orthorhombic ordered Hf0.25Zr0.75O2 (space group Pmm2), H(i)^{0}, 24-atom host supercell, chemical potentials taken from the elemental phases
functional: r2SCAN
formation energy E_f: 3.06 eV

HfSeTe, S substituting for Se in a sheet, 1 in 12
functional: BLYP
remark: doubtful
vacuum work function: 4.41 eV

orthorhombic TiMoAl4 (space group Amm2), biaxially strained by -1% in the ordered crystal's own (010) plane
functional: LDA
N(E) within ~0.4 eV of EF: 0.612 states/eV per atom

(0 0 1)-oriented tetragonal Hf2Ag surface (space group I4/mmm), t_film = 17.7 Å
functional: PBEsol
mean NN distance: 2.956 Å
film thickness measured between the outermost atomic centers: 15.55 Å
minimum nearest-neighbour distance: 2.940 Å